Compound & Space group & Functional & Remark & net magnetization [Bohr magnetons per atom] \\
\hline
hexagonal ZrOsSi & P-62m & r2SCAN & - & 0.00 \\
ReRh2Pt & P4mm & PBEsol & - & 0.00 \\
monoclinic Ba2Ru2HgAs2 & P21/m & r2SCAN+rVV10 & - & 0.00 \\
orthorhombic K4NaAlS4 & I222 & r2SCAN & - & 0.00 \\
orthorhombic ThRe2SiC & Cmcm & r2SCAN & - & 0.00 \\
wurtzite CdSe & P63mc & r2SCAN & - & 0.00 \\
Pd8Ag2CAs & P4/mmm & r2SCAN & - & 0.00 \\
monoclinic ordered Zr0.5Ti0.5NBr & P2/c & r2SCAN+rVV10 & - & 0.00 \\
trigonal ordered Ga0.75Al0.25Se & P3m1 & r2SCAN+rVV10 & - & 0.00 \\
trigonal Na10Ba2O7 & P-3m1 & r2SCAN & - & 0.00 \\
β-DyAl3 & - & r2SCAN & 4f moments left out & 0.00 \\
tetragonal B2SeS2 & I41md & r2SCAN+rVV10 & - & 0.00 \\